Relaxed structures from a DFT study of one Kr atom in amorphous InGaZnO4

They can include metastable forms, forms that only their symmetry keeps from distorting, and reference structures, such as a clean host or a free molecule. Many lattices were held, and may come from another functional. Learned potentials proposed many of the starting structures, and made any amorphous part.

A cell of the film with one added Kr (15 Ga, 15 In, 1 Kr, 60 O and 15 Zn atoms), relaxed in r2SCAN+rVV10:
106
Lattice="10.9036 -0.0112 -0.0265 -0.0124 10.6995 -0.1014 -0.0265 -0.0996 10.9544" pbc="T T T"
Ga 8.532 7.431 0.022
O 2.219 10.465 0.013
O 5.274 -0.003 0.205
Ga 9.611 4.589 0.168
Ga 3.804 9.608 0.193
O 3.06 5.62 0.296
O 0.709 1.896 0.429
In 9.584 1.721 0.508
O 1.389 7.771 0.456
Zn 4.806 1.775 0.684
Zn 1.812 3.523 0.668
O 5.676 6.521 0.979
Ga 0.838 6.115 1.119
In 6.628 4.552 1.209
O 8.029 0.682 1.387
O 9.892 6.253 1.408
O 7.938 8.45 1.449
O 10.705 9.882 1.364
O 9.255 3.561 1.7
O 4.067 8.773 1.805
In 1.471 0.754 2.028
In 3.83 6.678 2.015
O 5.694 2.822 2.119
Zn 8.966 9.906 2.291
O 3.673 1.018 2.41
Zn 6.632 7.648 2.556
In 0.89 8.472 2.555
O 1.861 3.394 2.663
O 1.778 6.48 2.71
Zn 6.965 1.503 2.79
Zn 10.757 3.229 3.022
O 7.067 5.451 2.99
Ga 4.372 10.101 3.088
O 10.634 1.345 3.244
O 2.075 9.937 3.267
O 6.195 10.472 3.303
In 3.89 2.858 3.373
O 3.969 5 3.355
In 9.139 5.925 3.377
O 10.321 7.745 3.715
O 5.177 7.367 3.796
Zn 1.954 4.989 4.081
O 10.819 4.826 4.202
Ga 5.599 5.425 4.207
O 8.919 10.075 4.25
O 7.967 1.834 4.492
O 7.971 7.265 4.611
Ga 9.753 1.065 4.898
O 5.506 3.617 4.903
O 4.224 9.733 4.937
Ga 9.296 8.453 5.055
Zn 2.5 10.473 5.078
O 2.854 1.901 5.212
O 8.322 4.542 5.21
In 6.986 10.641 5.28
Kr 1.527 7.529 5.615
Ga 5.154 8.181 5.556
Ga 7.096 2.981 5.693
O 10.617 2.574 5.781
O 0.792 0.128 5.918
Ga 10.013 4.295 5.854
O 5.708 6.136 5.941
O 2.688 4.653 6.06
Zn 4.111 2.979 6.234
Zn 7.65 6.143 6.158
O 5.902 1.438 6.314
Ga 1.333 1.851 6.345
O 6.663 8.921 6.4
O 9.025 0.517 6.687
O 9.633 8.415 6.884
O 3.987 7.911 6.998
In 4.137 5.865 7.235
O 10.825 5.166 7.264
Zn 10.517 10.12 7.275
O 7.788 3.25 7.404
Ga 1.548 4.399 7.609
O 8.243 6.261 7.94
Zn 7.747 8.222 7.89
O 1.562 2.599 8.003
O 4.659 3.081 8.038
Ga 5.249 1.272 8.077
Zn 10.314 6.899 8.143
In 2.799 9.183 8.135
O 3.674 0.357 8.37
In 8.593 1.588 8.424
O 0.995 10.39 8.591
O 2.699 5.313 8.714
O 1.344 7.678 8.665
In 7.298 4.569 8.926
O 5.436 5.693 8.9
O 6.755 0.744 8.957
Zn 2.144 1.218 9.567
In 4.196 4.144 9.838
O 9.844 7.771 9.843
O 7.142 8.278 9.767
O 9.289 0.109 9.905
O 9.046 3.103 9.891
O 3.803 8.114 9.874
Ga 2.362 6.802 9.961
Zn 5.56 7.194 10.136
In 0.258 9.353 10.3
O 6.11 3.459 10.439
In 7.213 10.245 10.528
O 3.257 2.509 10.716
O 8.025 5.514 10.738
O 0.508 4.714 10.802

A cell of the film with one added Kr (15 Ga, 15 In, 1 Kr, 60 O and 15 Zn atoms), relaxed in r2SCAN+rVV10:
106
Lattice="10.9036 -0.0112 -0.0265 -0.0124 10.6995 -0.1014 -0.0265 -0.0996 10.9544" pbc="T T T"
Ga 8.012 7.399 -0.08
O 7.993 5.591 0.093
O 5.226 0.021 0.164
O 3.046 5.461 0.203
Ga 3.743 9.66 0.231
O 2.132 10.555 0.153
Ga 10.668 6.384 0.53
O 1.292 7.569 0.519
Zn 4.896 1.855 0.606
In 9.897 1.093 0.744
Zn 2.083 3.877 0.821
O 5.493 6.738 0.843
O 0.088 4.622 1.217
In 6.226 4.771 1.283
O 7.586 8.606 1.262
O 10.647 9.869 1.316
O 8.049 0.536 1.463
O 4.09 8.821 1.849
In 3.642 6.672 1.919
In 1.721 0.89 2.108
O 5.799 2.69 2.141
Kr 8.601 3.36 2.095
O 9.943 7.214 2.114
Zn 8.926 9.51 2.298
Zn 6.078 8.199 2.366
O 3.842 0.961 2.507
O 2.103 3.002 2.506
In 0.851 8.297 2.586
Zn 6.761 1.152 2.793
O 4.441 4.913 2.809
O 10.678 1.535 2.929
O 7.055 5.666 2.983
Zn 0.373 3.515 3.102
O 1.998 6.641 3.073
O 1.981 9.903 3.202
Ga 4.118 10.073 3.3
In 4.032 2.9 3.387
In 9.007 5.957 3.45
O 6.101 10.149 3.466
O 5.068 7.4 3.858
O 10.756 4.989 4.177
Ga 5.618 5.541 4.166
O 9.23 9.86 4.236
O 7.951 1.631 4.47
Ga 9.85 0.994 4.71
Zn 1.507 6.114 4.82
O 5.506 3.668 4.931
O 0.64 8.011 4.932
O 8.555 7.191 5.012
O 2.895 2.074 5.104
Zn 1.946 9.534 5.125
O 3.872 9.673 5.092
O 8.26 4.406 5.183
Ga 9.817 8.424 5.404
In 7.166 10.519 5.353
O 10.706 2.546 5.456
Ga 5.004 8.217 5.574
Ga 7.091 2.886 5.691
Ga 9.989 4.205 5.734
O 0.678 0.144 5.868
O 5.811 6.171 5.933
O 2.575 4.954 5.97
Ga 1.422 1.819 6.158
Zn 4.245 2.737 6.207
O 5.905 1.326 6.282
Zn 7.706 5.972 6.301
O 6.522 8.898 6.436
O 9.003 0.549 6.66
O 3.721 7.761 6.882
O 10.8 5.174 7.04
In 4.195 5.758 7.134
O 9.628 8.525 7.254
Zn 10.483 10.293 7.42
O 7.676 3.232 7.451
Ga 1.522 4.447 7.488
O 1.495 2.625 7.829
Zn 7.722 8.194 7.81
O 4.622 2.926 8.013
Ga 5.233 1.121 8.068
O 8.278 6.218 8.097
In 2.731 9.089 8.132
Zn 10.253 6.705 8.33
O 3.655 0.252 8.406
In 8.531 1.555 8.446
O 2.728 5.28 8.614
O 1.168 7.694 8.739
O 1.025 10.393 8.664
O 5.467 5.617 8.834
O 6.743 0.672 8.972
In 7.418 4.527 9.16
Zn 2.134 1.252 9.536
O 6.948 8.281 9.606
In 4.184 4.066 9.707
O 8.998 3.075 9.831
O 0.293 5.348 9.782
O 9.285 -0.03 9.887
Ga 2.08 6.547 9.949
Zn 5.293 7.207 9.928
O 3.575 8.132 9.924
O 9.732 7.545 10.285
In 0.286 9.183 10.284
Ga 10.588 3.711 10.426
O 6.023 3.468 10.541
In 7.171 10.196 10.57
O 3.225 2.493 10.708
O 0.543 2.119 10.919

A cell of the film with one added Kr (15 Ga, 15 In, 1 Kr, 60 O and 15 Zn atoms), relaxed in r2SCAN+rVV10:
106
Lattice="10.9036 -0.0112 -0.0265 -0.0124 10.6995 -0.1014 -0.0265 -0.0996 10.9544" pbc="T T T"
Ga 8.132 7.373 -0.065
O 8.045 5.508 -0.006
O 5.238 0.043 0.106
O 2.181 10.469 0.113
O 2.992 5.499 0.172
Ga 3.796 9.643 0.245
Ga 9.42 4.217 0.3
O 1.408 7.787 0.423
O 0.643 2.032 0.487
Ga 10.87 6.639 0.542
Zn 4.881 1.864 0.643
Zn 1.764 3.796 0.662
In 9.696 1.376 0.934
O 5.581 6.692 0.869
O 7.666 8.556 1.281
In 6.275 4.681 1.366
O 10.61 9.874 1.388
O 7.982 0.513 1.568
In 3.7 6.659 1.913
O 4.175 8.833 1.851
In 1.649 0.999 2.043
O 9.454 3.904 2.095
O 10.02 7.102 2.092
O 5.832 2.722 2.162
O 3.807 1.054 2.315
Zn 6.125 8.212 2.388
Zn 8.901 9.601 2.361
O 1.992 3.217 2.521
In 0.854 8.459 2.574
O 4.463 4.939 2.84
O 1.922 6.71 2.846
Zn 6.859 1.319 2.904
O 7.09 5.584 3.014
O 10.607 1.428 3.128
Zn 0.184 3.376 3.195
O 2.06 10.033 3.151
Ga 4.138 10.215 3.228
In 3.964 2.972 3.321
In 9.097 5.65 3.337
O 6.104 10.239 3.45
O 5.107 7.378 3.841
Ga 5.66 5.517 4.207
O -0.017 4.989 4.348
O 9.171 9.87 4.3
O 7.976 1.693 4.537
Zn 1.53 6.209 4.613
Ga 9.829 1.026 4.831
O 8.698 7.06 4.846
O 0.683 8.108 4.844
O 3.113 1.912 4.912
O 5.524 3.7 5.016
O 3.924 9.707 5.012
Zn 2.015 9.598 5.069
O 8.313 4.371 5.294
Ga 9.819 8.379 5.302
In 7.181 10.549 5.352
Ga 5.048 8.273 5.505
O 10.756 2.575 5.575
Ga 7.107 2.907 5.778
Ga 10.045 4.25 5.843
O 2.748 5.286 5.782
O 0.779 0.185 5.882
Ga 1.57 1.858 5.89
O 5.899 6.23 5.938
Zn 7.801 6.059 6.227
O 5.96 1.341 6.319
Zn 4.205 2.781 6.279
O 6.596 8.878 6.37
O 9.042 0.564 6.711
O 3.816 7.887 6.883
In 4.276 5.899 7.13
O 2.277 2.906 7.226
Ga 1.707 4.647 7.188
O 10.876 5.216 7.175
O 9.638 8.515 7.167
Zn 10.547 10.277 7.332
O 7.839 3.16 7.566
Zn 7.705 8.2 7.806
Ga 5.291 1.128 8.085
O 4.919 2.99 8.073
O 8.273 6.196 8.082
In 2.723 9.129 8.086
Zn 10.265 6.857 8.206
O 3.689 0.28 8.386
In 8.5 1.439 8.594
O 2.717 5.361 8.569
O 1.044 10.4 8.644
O 1.202 7.65 8.702
Kr 0.085 2.691 8.774
O 6.755 0.436 8.914
O 5.422 5.676 8.856
In 7.18 4.483 9.029
O 7.045 8.236 9.644
Zn 2.351 1.041 9.699
In 4.073 4.074 9.687
Ga 2.31 6.739 9.933
O 3.681 8.156 9.865
O 9.293 -0.069 10.022
Zn 5.391 7.222 10.002
O 9.823 7.502 10.199
In 0.22 9.374 10.332
O 8.643 2.697 10.403
O 5.915 3.546 10.564
In 7.192 10.16 10.647
O 3.167 2.498 10.689
O 0.158 4.858 10.898

A cell of the film with one added Kr (15 Ga, 15 In, 1 Kr, 60 O and 15 Zn atoms), relaxed in r2SCAN+rVV10:
106
Lattice="10.9036 -0.0112 -0.0265 -0.0124 10.6995 -0.1014 -0.0265 -0.0996 10.9544" pbc="T T T"
O 2.306 10.544 0.012
O 5.306 10.622 -0.049
Ga 3.826 9.584 0.142
O 3.287 5.526 0.191
Ga 10.739 7.057 0.271
O 0.443 1.529 0.368
O 1.558 7.623 0.538
Zn 4.955 1.68 0.637
O 5.743 6.654 0.89
In 6.586 4.593 1.223
O 7.718 8.688 1.199
O 8.195 0.609 1.335
In 9.614 2.085 1.264
Zn 3.093 3.866 1.284
O 8.908 4.067 1.515
Kr 0.747 4.606 1.523
O 10.806 9.729 1.54
O 4.215 8.748 1.73
In 3.828 6.669 1.935
In 1.622 0.799 2.014
O 5.976 2.621 2.034
O 10.065 6.991 1.997
Zn 9.015 9.676 2.246
Zn 6.283 8.135 2.333
O 3.998 0.859 2.375
In 0.967 8.217 2.633
Zn 6.915 1.084 2.723
O 2.31 2.771 2.681
O 4.383 4.708 2.714
O 7.059 5.506 3.003
O 10.659 1.597 3.211
In 9.126 5.511 3.242
O 2.216 6.649 3.178
O 2.134 9.896 3.157
Ga 4.201 9.976 3.168
O 6.215 10.071 3.348
In 4.266 2.579 3.493
O 5.133 7.323 3.741
Zn 0.991 3.023 4.079
Ga 5.561 5.436 4.081
O 9.216 9.85 4.228
O 7.966 1.634 4.385
O -0.013 4.769 4.368
O 8.711 7.019 4.664
Ga 9.812 0.98 4.848
Zn 1.463 6.064 4.821
O 5.434 3.626 4.921
O 0.69 7.979 4.866
O 4.01 9.693 4.973
O 8.263 4.332 5.102
Zn 2.06 9.522 5.092
Ga 9.821 8.329 5.223
O 2.645 2.148 5.251
In 7.174 10.458 5.271
Ga 4.995 8.164 5.463
Ga 7.058 2.824 5.602
O 10.734 2.451 5.804
Ga 9.909 4.13 5.879
O 5.647 6.111 5.876
O 0.735 -0.034 5.997
Zn 7.651 6.097 5.968
O 5.931 1.289 6.122
O 2.514 4.885 6.097
Zn 3.86 3.264 6.204
O 6.572 8.757 6.265
O 8.944 0.515 6.606
Ga 1.446 1.552 6.559
O 3.562 7.91 6.711
O 9.595 8.396 7.074
O 10.705 5.072 7.229
In 3.989 5.991 7.191
O 7.776 3.247 7.329
Zn 10.302 10.145 7.488
Ga 1.414 4.37 7.654
Zn 7.694 8.162 7.729
Ga 5.152 1.181 7.832
O 8.185 6.216 7.823
O 4.688 3.038 7.868
O 1.584 2.581 8.081
In 2.579 9.149 8.145
O 3.529 0.35 8.164
Zn 10.298 6.819 8.244
In 8.488 1.609 8.407
O 1.269 7.536 8.627
O 0.941 10.46 8.634
In 7.113 4.643 8.74
O 2.632 5.218 8.727
O 5.31 5.742 8.761
O 6.615 0.82 8.862
O 9.143 -0.092 9.501
O 6.923 8.338 9.508
Zn 2.196 1.274 9.625
In 4.192 4.039 9.65
O 3.686 8.107 9.784
O 9.065 2.839 10
O 10.722 5.537 10.012
Ga 2.295 6.686 9.975
Zn 5.392 7.18 10.052
O 9.731 8.061 10.128
O 6.124 3.592 10.356
In 7.253 10.308 10.399
In 0.01 10.061 10.476
O 7.933 5.654 10.597
Ga 9.385 4.471 10.657
Ga 8.054 7.486 10.74
O 3.372 2.478 10.779

A cell of the film with one added Kr (15 Ga, 15 In, 1 Kr, 60 O and 15 Zn atoms), relaxed in r2SCAN+rVV10:
106
Lattice="10.6011 -0.0591 0.396 -0.0658 11.1756 0.1411 0.3938 0.1382 10.859" pbc="T T T"
O 0.298 2.811 0.542
Zn 2.387 8.922 0.472
Ga 9.349 3.817 0.747
In 9.801 7.173 0.882
Ga 0.613 0.991 0.963
Zn 5.638 2.954 1.04
O 5.946 4.875 1.018
O 3.48 7.268 1.177
Zn 2.281 5.748 1.321
O 9.407 9.226 1.271
Zn 2.951 2.463 1.599
O 9.485 0.568 1.845
O 4.391 -0.003 1.884
O 7.102 1.806 1.875
O 0.515 6.423 2.003
Ga 6.834 8.051 1.978
O 8.126 6.763 2.067
O 1.734 1.047 2.475
O 8.911 4.031 2.532
O 2.263 4.156 2.466
O 2.121 9.126 2.466
O 4.543 2.731 2.638
O 6.994 9.695 2.781
Zn 5.605 1.135 2.931
In 6.958 5.203 2.866
Ga 3.759 7.808 2.94
Ga 8.906 10.078 2.881
In 0.293 4.538 3.025
O 5.574 7.196 3.091
Ga 2.887 10.722 3.053
In 8.707 1.935 3.269
In 0.784 7.824 3.604
Zn 3.692 4.06 3.872
O 2.755 6.648 3.967
O 9.611 8.785 4.046
O 4.17 9.313 4.061
O 8.52 0.02 4.298
Ga 5.94 9.876 4.324
O 10.553 2.598 4.352
Ga 1.415 1.581 4.534
O 5.333 4.864 4.451
O 2.622 0.105 4.689
O 0.325 5.823 4.729
O 5.765 0.466 4.786
O 7.668 5.74 4.803
O 7.773 2.75 4.915
O 2.798 2.769 5.127
In 5.65 6.928 5.214
O 1.303 8.391 5.65
O 6.659 8.766 5.577
Zn 8.575 9.281 5.615
Ga 9.216 5.882 5.734
Zn 2.935 9.418 5.727
Zn 7.587 0.949 5.764
In 4.133 1.202 5.987
In 6.634 4.045 5.982
In 2.212 6.444 6.029
Zn 9.645 2.751 6.21
O 0.678 1.568 6.326
O 4.038 7.607 6.476
O 8.932 7.368 6.776
O 5.505 2.605 6.927
O 9.084 4.466 6.932
Zn 2.034 3.125 6.993
O 3.19 4.878 7.046
O 6.156 5.891 7.076
O 9.355 10.042 7.153
O 3.746 10.39 7.197
O 8.63 1.533 7.284
Ga 10.055 0.416 7.805
O 0.902 6.63 7.798
In 10.572 8.478 7.785
O 3.201 1.737 7.891
Ga 7.514 6.931 7.882
Ga 4.521 5.612 8.07
Kr 6.407 11.203 8.129
In 4.678 8.802 8.211
O 0.904 10.232 8.297
O 0.906 3.57 8.497
O 6.713 8.441 8.482
In 10.058 5.016 8.749
In 4.813 2.575 8.979
In 2.607 11.164 8.978
O 8.225 5.959 9.218
O 4.158 7.036 9.211
O 5.38 4.534 9.317
Zn 2.072 6.756 9.409
O 9.817 0.42 9.715
O 9.426 8.52 9.718
Ga 7.654 8.953 10.024
O 4.055 9.97 10.013
Ga 1.88 3.604 10.059
Zn 7.18 4.649 10.078
O 1.315 8.27 10.346
O 6.028 1.769 10.442
O 8.577 3.291 10.373
O 2.659 5.208 10.376
O 3.207 2.376 10.521
Ga 10.604 9.956 10.481
In 8.221 1.205 10.802
O 10.434 5.437 10.807
O 7.214 10.527 10.823
Zn 5.24 6.54 10.932
O 1.55 10.994 10.855
Zn 5.362 10.993 11.121
O 6.584 7.943 11.152

A cell of the film with one added Kr (15 Ga, 15 In, 1 Kr, 60 O and 15 Zn atoms), relaxed in r2SCAN+rVV10:
106
Lattice="10.6011 -0.0591 0.396 -0.0658 11.1756 0.1411 0.3938 0.1382 10.859" pbc="T T T"
O 0.118 2.693 0.52
Ga 9.031 3.667 0.793
In 9.695 7.06 0.846
Kr 4.705 5.348 0.926
Zn 1.768 9.061 0.886
O 7.154 4.207 1.025
Ga 0.634 0.98 1.072
Zn 6.043 2.634 1.051
O 3.212 7.723 1.234
Zn 2.156 5.946 1.32
O 9.413 9.169 1.253
Zn 3.07 2.547 1.536
O 4.359 0.073 1.755
O 7.239 1.458 2.031
Ga 6.726 7.96 1.99
O 0.404 6.457 2.059
O 8.022 6.704 2.062
O 2.3 4.227 2.438
O 9.865 0.325 2.518
O 1.89 1.219 2.472
O 4.705 2.809 2.508
O 9.037 3.858 2.707
O 6.985 9.609 2.739
O 1.844 9.347 2.779
Zn 5.571 1.111 2.944
Ga 8.877 9.913 2.884
In 0.336 4.46 3.031
In 7.193 4.995 2.97
Ga 3.701 7.951 3.028
O 5.447 7.196 3.09
Ga 2.93 10.836 3.073
In 8.688 1.753 3.475
In 0.662 7.799 3.703
Zn 3.748 4.011 3.821
O 2.664 6.699 3.887
O 4.219 9.489 3.99
O 9.428 8.652 4.125
Ga 6.121 10.018 4.367
Ga 1.405 1.618 4.534
O 10.535 2.563 4.465
O 5.422 4.756 4.455
O 2.545 0.143 4.725
O 7.955 10.986 4.7
O 5.587 0.55 4.802
O 0.344 5.716 4.788
O 7.702 5.723 4.863
O 7.836 2.672 5.143
In 5.709 6.86 5.135
O 2.787 2.817 5.155
Zn 2.885 9.442 5.62
O 1.309 8.338 5.689
O 6.481 8.792 5.724
Zn 8.488 9.268 5.723
Ga 9.248 5.779 5.816
In 4.045 1.208 6.017
In 2.23 6.388 5.993
Zn 7.244 0.985 6.053
In 6.614 4.016 6.119
O 4.026 7.601 6.218
O 0.611 1.585 6.361
Zn 9.554 2.641 6.354
O 8.951 7.321 6.772
O 5.664 2.341 7.003
Zn 2.045 3.163 7.029
O 8.974 4.39 7.027
O 3.29 4.884 7.041
O 6.159 5.96 7.078
O 9.496 9.976 7.134
O 3.791 10.422 7.087
O 8.52 1.285 7.518
In 4.982 8.884 7.652
Ga 10.273 0.269 7.797
O 0.877 6.534 7.792
In 10.605 8.373 7.798
O 3.13 1.667 7.909
Ga 7.557 6.927 7.91
Ga 4.532 5.7 8.124
O 1.03 10.118 8.293
O 6.825 8.516 8.418
O 0.955 3.605 8.5
In 10.005 4.92 8.854
O 4.068 7.301 8.941
In 4.67 2.591 8.982
In 2.737 11.002 9.004
O 5.459 4.47 9.119
O 8.229 6.031 9.301
Zn 2.071 6.853 9.331
In 8.132 1.321 9.601
O 10.019 0.405 9.682
O 9.443 8.503 9.697
O 4.396 10.021 9.796
O 8.755 3.277 9.92
Zn 7.186 4.581 9.941
Ga 7.711 9.046 9.964
Ga 1.716 3.708 10.175
O 6.092 1.829 10.26
O 2.545 5.334 10.385
O 1.227 8.248 10.374
O 7.277 10.72 10.41
O 3.148 2.527 10.51
Ga 10.617 9.911 10.467
Zn 4.725 8.207 10.569
O 10.356 5.264 10.941
O 1.602 10.963 10.922
O 6.562 8.15 11.121
Zn 5.521 11.09 11.075

A cell of the film with one added Kr (15 Ga, 15 In, 1 Kr, 60 O and 15 Zn atoms), relaxed in r2SCAN+rVV10:
106
Lattice="10.6011 -0.0591 0.396 -0.0658 11.1756 0.1411 0.3938 0.1382 10.859" pbc="T T T"
O 0.153 2.58 0.391
Zn 2.225 8.899 0.532
Ga 9.188 3.514 0.665
In 9.838 7.163 0.755
O 5.944 4.912 0.863
Ga 0.58 0.938 1.169
Zn 2.023 5.742 1.159
O 3.323 7.205 1.174
O 9.435 9.216 1.338
Zn 5.638 2.95 1.387
Zn 6.473 0.188 1.629
Zn 2.875 2.565 1.551
O 8.102 6.885 1.839
Ga 6.789 8.13 1.798
O 7.161 1.88 1.915
O 4.439 11.135 1.923
O 0.429 6.553 2.047
O 1.789 4.152 2.23
O 9.601 0.492 2.32
O 8.749 3.88 2.394
O 1.857 1.077 2.534
O 4.276 3.17 2.648
In 7.14 5.288 2.643
O 2.245 9.164 2.591
O 7.006 9.742 2.649
O 5.553 7.295 2.852
Ga 3.762 7.862 2.868
Ga 8.951 10.004 2.983
Ga 3.135 10.831 3.168
In 8.467 1.81 3.524
In 10.534 4.534 3.465
Zn 3.2 4.449 3.637
In 0.785 7.908 3.608
O 3.328 6.455 4.126
O 4.309 9.335 4.132
O 9.63 8.799 4.17
O 10.352 2.539 4.324
O 6.003 5.132 4.322
O 8.713 5.454 4.445
Ga 6.217 10.03 4.425
Ga 1.399 1.716 4.466
O 8.052 10.98 4.561
O 0.71 5.918 4.725
O 2.72 0.267 4.769
O 2.185 3.326 4.987
In 5.437 7.037 5.029
O 5.73 0.343 5.163
O 7.766 2.564 5.348
O 6.779 8.576 5.396
Kr 4.854 3.132 5.614
O 1.389 8.375 5.649
Zn 3.047 9.314 5.691
Zn 8.591 9.322 5.733
In 7.324 4.482 5.798
Ga 9.684 6.008 5.889
In 2.277 6.409 6.085
O 0.573 1.505 6.273
Zn 9.623 2.625 6.287
In 4.163 0.65 6.395
Zn 7.152 0.939 6.386
O 4.091 7.546 6.631
O 9.068 7.44 6.796
Zn 1.918 3.211 6.898
O 9.254 4.495 6.937
O 6.337 6.053 6.873
O 3.188 4.928 7.213
O 9.429 10.033 7.238
O 3.411 10.102 7.438
O 8.57 1.456 7.611
O 3.048 1.769 7.805
O 0.856 6.602 7.81
Ga 7.536 7.167 7.794
Ga 10.164 0.376 7.882
O 5.756 1.046 7.911
Ga 4.715 5.655 7.903
In 10.697 8.515 7.911
O 6.742 8.759 8.291
O 0.82 3.55 8.438
In 4.651 8.784 8.418
O 0.83 10.332 8.466
O 5.644 4.274 8.715
In 9.955 5.008 8.88
In 4.675 2.522 9.016
In 2.551 0.128 9.058
O 8.152 6.134 9.158
Zn 2.208 6.552 9.307
O 4.374 6.886 9.265
In 7.796 1.438 9.565
O 9.735 0.565 9.785
O 9.369 8.65 9.774
Zn 7.071 4.752 9.95
Ga 7.588 9.156 9.911
O 8.518 3.403 10.047
Ga 1.744 3.489 10.021
O 3.908 9.966 10.086
O 2.72 5 10.306
O 1.406 8.047 10.251
O 3.06 2.167 10.46
O 5.926 1.947 10.59
Ga 10.391 10.155 10.596
O 7.086 10.784 10.633
Zn 5.107 11.222 10.848
O 10.375 5.269 10.926
O 6.45 8.174 10.995
O 1.441 10.903 11.029
Zn 5.236 6.585 11.072

A cell of the film with one added Kr (15 Ga, 15 In, 1 Kr, 60 O and 15 Zn atoms), relaxed in r2SCAN+rVV10:
106
Lattice="10.6011 -0.0591 0.396 -0.0658 11.1756 0.1411 0.3938 0.1382 10.859" pbc="T T T"
O 0.126 2.703 0.522
Zn 2.371 8.938 0.504
Ga 9.12 3.64 0.769
O 6.257 4.964 0.905
In 9.776 7.129 0.946
Zn 5.881 2.944 1.028
Ga 0.62 0.98 1.125
O 3.457 7.247 1.182
O 9.252 9.21 1.285
Zn 2.257 5.722 1.386
Zn 6.536 -0.006 1.546
Zn 2.939 2.628 1.497
O 7.382 1.728 1.566
O 4.535 0.003 1.652
Ga 6.822 7.975 1.952
O 4.464 3.473 2.113
O 0.489 6.449 2.081
O 8.157 6.784 2.212
O 9.774 0.417 2.49
O 1.955 1.146 2.456
O 2.053 4.166 2.533
O 2.273 9.185 2.533
O 8.773 3.895 2.579
O 6.965 9.636 2.743
In 6.925 5.192 2.876
Ga 3.808 7.909 2.914
O 5.545 7.117 3.021
Ga 8.927 9.95 2.971
Ga 3.134 10.821 3.023
In 0.11 4.525 3.054
In 8.586 1.818 3.438
In 0.886 7.814 3.649
Kr 5.452 1.706 3.835
Zn 3.624 4.159 3.789
O 2.904 6.714 4.047
O 9.738 8.796 4.117
O 4.371 9.436 4.075
O 10.516 2.557 4.389
Ga 1.468 1.636 4.501
O 5.356 4.79 4.493
Ga 6.18 9.936 4.634
O 7.923 10.959 4.568
O 2.719 0.16 4.672
O 7.813 5.441 4.801
O 0.387 5.796 4.794
In 5.469 6.85 5.147
O 2.795 2.827 5.158
O 7.877 2.452 5.273
O 6.816 8.403 5.444
O 1.343 8.405 5.691
Zn 8.638 9.157 5.657
Zn 2.965 9.472 5.673
Ga 9.27 5.791 5.815
In 6.702 4.007 6.042
In 2.171 6.449 6.09
In 4.137 1.101 6.206
O 5.733 10.979 6.157
Zn 7.442 0.732 6.298
O 0.591 1.533 6.32
Zn 9.606 2.639 6.352
O 4.052 7.608 6.548
O 9.026 7.361 6.736
Zn 2.001 3.217 6.956
O 9.083 4.39 7.027
O 6.18 5.944 7.031
O 5.562 2.605 7.071
O 3.224 4.938 7.098
O 9.383 10.067 7.13
O 3.422 10.398 7.332
O 8.544 1.398 7.717
Ga 7.462 7.151 7.714
In 10.587 8.485 7.838
Ga 10.186 0.325 7.894
O 3.11 1.827 7.902
O 0.884 6.656 7.882
Ga 4.521 5.886 8.006
In 4.656 9.001 8.193
O 6.705 8.702 8.359
O 0.857 10.249 8.383
O 0.851 3.626 8.453
In 9.974 5.07 8.845
In 2.532 0.149 8.964
In 4.609 2.91 8.958
O 8.196 6.211 9.095
O 4.104 7.225 9.229
O 5.293 4.819 9.368
Zn 2.098 6.815 9.464
O 9.371 8.637 9.707
O 9.907 0.492 9.827
In 8.052 1.428 9.788
Zn 7.17 4.874 9.92
Ga 7.596 9.064 9.97
O 3.94 10.05 9.995
O 8.55 3.456 10.088
Ga 1.687 3.633 10.09
O 5.969 1.95 10.213
O 3.058 2.378 10.446
O 2.537 5.208 10.424
O 1.244 8.277 10.436
Zn 5.169 0.169 10.591
Ga 10.541 9.968 10.578
O 7.076 10.748 10.568
O 10.275 5.34 10.943
Zn 5.24 6.521 10.939
O 1.491 10.963 10.99
O 6.564 8.042 11.114
